Computed values

RPBE//r2SCAN+rVV10 predicts that the reaction Si-H* + ZrCp(NMe2)3 → Si-Zr(C5H5)(NMe2)2* + HNMe2 (ligand exchange on a hydrogen-ended surface) on Si(100)-(2×1) with H-Si-Si-H surface dimers (1.18 nm² cell) (remark: not checked against measurements) has an adsorption energy before reaction (negative if bound) of 0.51 eV, a reaction energy (from the separated reactants to the separated products) of 0.68 eV, a reaction energy (from the separated reactants to the adsorbed products, before desorption) of 1.34 eV and a desorption energy of the gaseous product of -0.67 eV.
ωB97M-V/SMD//B3LYP-D4 predicts that the cleavage of the Si–N bond of the silicon nitride cluster model Si(NH<sub>2</sub>)<sub>2</sub>F-NHSiH<sub>3</sub> by H<sub>2</sub>SO<sub>4</sub> in aqueous solution (3 further explicit waters, etchant at 1 mol/L, its parts already together, associative path) (remark: this method missed its lab check; in ωB97M-V/SMD it lies below a neighboring minimum, so is no barrier from that side) has a Gibbs energy of the second transition state relative to the separated reactants (H transfer, 25 °C) of -28.5 kJ/mol, a Gibbs energy of the third transition state relative to the separated reactants (H transfer, 25 °C) of -47.6 kJ/mol and a Gibbs energy of the fifth transition state relative to the separated reactants (H transfer, 25 °C) of -71.9 kJ/mol.
PBEsol ΔSCF on HSE06 geometries gives an In atom (bonded to 3 O at 2.08 to 2.16 Å and 1 N at 2.16 Å; bonded to the added N; 6.0 Å into the amorphous InGa3Zn2O8 from the interface) at an O vacancy with added N (charge -1; 6.2 Å into the amorphous InGa3Zn2O8 from the interface) in a stack of non-crystalline HfO<sub>2</sub> layer over a non-crystalline InGa<sub>3</sub>Zn<sub>2</sub>O<sub>8</sub> underlayer (remark: atoms' shifts narrowly missed their lab check; one small model of the interface; includes a wider rearrangement of the stack) a core-level In 3d binding-energy shift (relative to the same atom without the defect) of -0.25 eV, an initial-state part of the In 3d shift (relative to the same atom without the defect) of -0.14 eV and a final-state (screening) part of the In 3d shift (relative to the same atom without the defect) of -0.11 eV.
PW6B95-D3(BJ)//ωB97X-D3(BJ) gives the gas-phase ligand exchange Nb((CH3)3CN)(N(CH3)2)3 + AlCl3 → Nb((CH3)3CN)(N(CH3)2)2Cl + Al(N(CH3)2)Cl2 (remark: not checked against measurements) a reaction enthalpy at 298 K of -49.1 kJ/mol.